## gallium nitride, Sc-Li pair (Sc_Ga–Li_Ga), charge 0, spin 1, about Cs symmetry, nucleus: Ga with 4 N at 1.93 to 1.96 Å, 1.96 Å from the atom with the most spin, mean of 2 alike
PBEsol on HSE06 geometries results
remark: the isotropic part lacks core polarization
isotropic ⁶⁹Ga hyperfine coupling a: -35.4 MHz
axial ⁶⁹Ga hyperfine coupling b (A∥ = a + 2b): 1.07 MHz

## zinc oxide, Ir substituting for Zn (Ir_Zn), charge +1, spin 1, about Cs symmetry, nucleus: O with 3 Zn at 1.96 to 2.04 Å and 1 Ir at 2.01 Å, 2.01 Å from the atom with the most spin, mean of 2 alike
r²SCAN on HSE06 geometries results
remark: the sign means little, as η is near 1
quadrupole coupling eQVzz/h of ¹⁷O: -3.24 MHz

## Q³ α-cristobalite SiO₂(101) surface (4.9 SiOH nm⁻²), band of the O-H stretch of weakly hydrogen-bonded OH bonded to Si (the lower in wavenumber of 2 such; 3 modes per cell) at the reacting site before the step O-H* + Si(nPr)(OMe)3 → O-Si(OMe)3* + C3H8, 1.6 nm² cell
GGA-PBEsol results
remark: not checked against measurements
infrared intensity (per cell, field normal to the surface): 42 km/mol

## diffusion of N along the (10-11)[1-210] symmetric tilt GB in hcp Ti
r²SCAN results
remark: this method missed its lab check
migration barrier of the interstitial N (along [1-210]): 2.17 eV
migration barrier of the interstitial N (along [10-1-2]): 2.49 eV

## surface reaction CH₃CH(CH₃)NCC_ads → CH₃CH(CH₃)N_ads + C2_ads at the Co/Si-terminated (110) surface of CoSi₂
RPBE//rev-vdW-DF2 results
activation barrier from the adsorbed reactant: 0.54 eV

## amorphous HfSiO4, reaction Si-O + CH3OH → Si-OCH3 + H-O of one molecule with one Si-O bond, at one 1.6 Å bond picked for a low transition state, with the attacked Si bonded to 4 O, and the leaving O to 1 Si and 1 Hf at an angle of 151° to the bond, at the transition state
r²SCAN+rVV10 results
remark: a learned potential made the glass; the attacked bond doesn't fully break
Bader charge of the attacked Si: 3.23 e
Bader charge of the leaving O: -1.43 e
Bader charge of the molecule's O: -1.34 e
Bader charge of the transferred H: 0.63 e

## H₂O₂-mediated Hf–O bond cleavage in Hf(OH)₃–OAl(OH)₂(H₂O) in water, a cluster model of doped or mixed HfO₂, with the O–O bond of H₂O₂ retained, 3 further explicit waters, etchant at 1 mol/L, an alternative to the lowest path found, a path on which the metal first binds the new group
ωB97M-V/SMD//B3LYP-D4 results
remark: this method missed its lab check; the metal has fewer neighbors than in many solids, so may react far more easily than its film; the metal may hold too few waters; ωB97M-V's barriers on metals are below measured ones; forms with a further bridge, which can be much lower, were left out
Gibbs energy barrier at 25 °C (largest rise from the reactants or any minimum reached first): 52.6 kJ/mol

## HfZrO4 (Pc), Mg on Hf's site next to N on O's site, polar orthorhombic phase, Hf and Zr in alternate (001) planes, charge +2, spin 1/2, on the O site with 2 Hf and 1 Zr at a mean 2.11 Å, about C1 symmetry, nucleus: N with 2 O at 1.34 to 1.36 Å, 1 Mg at 2.30 Å and 1 Hf at 2.31 Å, part of the defect and with the most spin
HSE results
principal ¹⁴N hyperfine value (smallest in size): -0.13 MHz
principal ¹⁴N hyperfine value (middle in size): -1.45 MHz
principal ¹⁴N hyperfine value (largest in size): 110 MHz
core-polarization part of the isotropic ¹⁴N hyperfine coupling: -36.4 MHz

## N absorbed interstitially just beneath the CoSi(100) surface with Co/Si termination, the most weakly bound atom of an adsorbed layer of 5.1 N atoms/nm² (4 per cell), with the others left on the surface, most stable site 2.15 to 4.3 Å deep
RPBE on rescaled rev-vdW-DF2 geometries results
remark: the same calculation in rev-vdW-DF2 missed its lab check on pure metals; reference state: metastable, as a structure with two adatoms bonded lies lower
energy relative to N on the surface: 2.11 eV

## dimolybdenum carbide (Pbcn, orthorhombic), La diffusing by the vacancy mechanism, on Mo's site, paired with a vacancy of Mo, axes a < c < b
RPBE on r²SCAN geometries results
remark: not checked against measurements; activation energies built on it missed their lab check
migration barrier (along [20-1]): 4.56 eV
upper bound on the migration barrier (in all three dimensions): 4.74 eV
top of the highest hop in which the guest moves (above the lowest guest-vacancy pair): 3.78 eV

## (Li, Si)-codoped GaN in the rocksalt structure (2.08% and 4.17% of cation sites, respectively), stress-free, one quasi-random Ga45Si2LiN48 cell
r²SCAN+rVV10 results
mean Bader charge of Ga: 1.76 e
mean Bader charge of Li: 0.89 e
mean Bader charge of Si: 3.11 e
mean Bader charge of N: -1.80 e

## CCCHC(CF₂)O(ads) → CCCHC(CF)O(ads) + F(ads) on Al/Cu-terminated θ-CuAl₂(101)
r²SCAN+rVV10//rev-vdW-DF2 results
remark: the same calculation in rev-vdW-DF2 missed its lab check
activation barrier from the adsorbed reactant: 0.33 eV

## (0001) surface of ruthenium with every fcc hollow occupied by one hydrogen atom, C atom (in a molecule with no bond to the surface; bonded to N and 2 C) of intact adsorbed aniline, coverage 0.99 per nm²
RPBE ΔSCF on r²SCAN+rVV10 geometries results
remark: not checked against measurements; a charge-transfer final state, so the main line may lie higher
core-level C 1s binding-energy shift (relative to C bonded to N and 2 C in gaseous aniline, after adding the adsorbate-free surface's work function): -1.14 eV

## interstitial hydrogen in amorphous indium tin zinc oxide (In:Sn:Zn = 4:1:1), 18 sampled sites that can trap electrons, Fermi level at the conduction band minimum
DD-PBE0 results
remark: a learned potential made the glass; not checked against measurements
share of sites whose stable charge is +1: 100 %

## gaseous BH2(OEt), name: ethoxyborane
binary-encounter-Bethe (BEB) theory on G0W0 levels//ωB97X-D3(BJ) results
remark: not checked against measurements
total electron-impact ionization cross section at 100 eV: 9.64 Å²
total electron-impact ionization cross section at 200 eV: 7.77 Å²
total electron-impact ionization cross section at 500 eV: 4.61 Å²
total electron-impact ionization cross section at 1000 eV: 2.81 Å²

## Mn-decorated Σ9 [1-10] (221) symmetrical tilt GB in CsCl-type NiAl (Mn on Ni sites), 1.35 solute atoms per nm²
PBEsol + Landauer transport results
remark: the same calculation in r2SCAN missed its lab check on pure metals' clean boundaries; a lower structure may exist; what a magnetic solute adds depends strongly on the functional; may not be converged
specific resistance added to the clean boundary's: 0.010 fΩ m²
specific resistance: 1.07 fΩ m²
mean electron reflection probability: 53.2 %
Landauer conductance per area: 0.4980 ×10¹⁵ S/m²